Calculated properties

[HISS] Zr6AlO (R-3), (11-20) surface, 8.4 Å film: electron work function = 3.66 eV